rev-vdW-DF2 on r2SCAN+rVV10 geometries run on amorphous sp²-bonded BN, one H2 molecule, at one cell's bottleneck, centred 1.6 Å from the nearest atom of the undisturbed glass, closest contact H to N 1.50 Å (remark: not checked against measurements; the glass is a bond-switching model; for the intact gas, which may also react with the glass; the gas reacts beyond the saddle) finished: activation energy of permeability (peak of the lowest-barrier path across the glass, gas-phase reference) = 2.20 eV, migration barrier from the lowest-energy site to the highest saddle point on the most favorable path through the glass = 2.38 eV
rev-vdW-DF2 on r2SCAN+rVV10 geometries run on amorphous HfSiO4, one Ar atom, at one cell's bottleneck, in a ring of 2 Hf, 6 Si and 8 O atoms, centred 1.48 Å from the nearest atom of the undisturbed glass, closest contact Ar to O 2.48 Å (remark: not checked against measurements; a learned potential made the glass; bonds of the glass change) finished: activation energy of permeability (peak of the lowest-barrier path across the glass, gas-phase reference) = 1.40 eV, migration barrier from the lowest-energy site to the highest saddle point on the most favorable path through the glass = 1.67 eV
r2SCAN on r2SCAN+rVV10 geometries run on amorphous SiO2 of ordinary density, built by bond switching, one triplet O2 molecule, at one cell's bottleneck, in a ring of 10 Si and 10 O atoms, centred 2.62 Å from the nearest atom of the undisturbed glass, closest contact O to O 2.64 Å (remark: the same calculation in r2SCAN+rVV10 missed its lab check on average over such films; the glass is a bond-switching model; the search can miss sites where the gas takes an electron or reacts) finished: activation energy of permeability (peak of the lowest-barrier path across the glass, gas-phase reference) = 0.33 eV, migration barrier from the lowest-energy site to the highest saddle point on the most favorable path through the glass = 0.43 eV
r2SCAN+rVV10 run on amorphous hydrogenated silicon carbonitride (a-SiCN:H) containing 39 at.% hydrogen (Si36N22C28H54 model), one Ne atom, single-cell bottleneck, center-to-nearest-atom distance 1.96 Å in the pristine glass, closest approach 2.19 Å between Ne and H (remark: not checked against measurements; the glass is a bond-switching model) finished: activation energy of permeability (peak of the lowest-barrier path across the glass, gas-phase reference) = 0.11 eV, migration barrier from the lowest-energy site to the highest saddle point on the most favorable path through the glass = 0.24 eV, ZPE correction to the permeation barrier = 0.02 eV
r2SCAN on r2SCAN+rVV10 geometries run on amorphous-phase ZrO2, one He atom, at the bottleneck of one simulation cell, within a ring of 3 Zr and 3 O, centered 1.29 Å from the nearest atom of the unperturbed glass, shortest contact He···O 1.98 Å (remark: not checked against measurements; a learned potential made the glass; bonds of the glass change) finished: activation energy of permeability (peak of the lowest-barrier path across the glass, gas-phase reference) = 2.32 eV, migration barrier from the lowest-energy site to the highest saddle point on the most favorable path through the glass = 2.09 eV
PBE0-D3(BJ) on r2SCAN+rVV10 geometries run on amorphous HfO2, one Ar atom, at one cell's bottleneck, in a ring of 5 Hf and 5 O atoms, centred 1.35 Å from the nearest atom of the undisturbed glass, closest contact Ar to O 2.39 Å (remark: not checked against measurements; a learned potential made the glass; bonds of the glass change; a lower path may be missing) finished: activation energy of permeability (peak of the lowest-barrier path across the glass, gas-phase reference) = 6.90 eV, migration barrier from the lowest-energy site to the highest saddle point on the most favorable path through the glass = 5.21 eV
r2SCAN+rVV10 run on amorphous SiN:H containing 20 at.% hydrogen (modeled as Si44N62H26), one Xe atom, passing through the bottleneck of one cell (ring of 7 Si and 7 N), centred 1.71 Å from the nearest atom of the undeformed glass, tightest contact Xe to H at 2.51 Å (remark: not checked against measurements; the glass is a bond-switching model; bonds of the glass change) finished: activation energy of permeability (peak of the lowest-barrier path across the glass, gas-phase reference) = 5.93 eV, migration barrier from the lowest-energy site to the highest saddle point on the most favorable path through the glass = 4.58 eV, ZPE correction to the permeation barrier = 0.02 eV
PBE0-D3(BJ) on r2SCAN+rVV10 geometries run on hydrogenated amorphous silicon, with 10% H (modelled as H12Si108), one NH3 molecule, at one cell's bottleneck, in a ring of 10 Si atoms, centred 1.32 Å from the nearest atom of the undisturbed glass, closest contact H to H 1.62 Å (remark: not checked against measurements; a learned potential made the glass; for the intact gas, which may also react with the glass; a lower path may be missing) finished: activation energy of permeability (peak of the lowest-barrier path across the glass, gas-phase reference) = 3.12 eV, migration barrier from the lowest-energy site to the highest saddle point on the most favorable path through the glass = 4.38 eV